DFT (PBEsol) gives orthorhombic Zr2ScLa3Mg2O2 (Fmmm) (remark: doubtful: the cell and its end members may not have kept one structure) an energy of mixing from MgSc2ZrO and MgLa2ZrO in the P4/mmm structure of 36.91 meV/atom.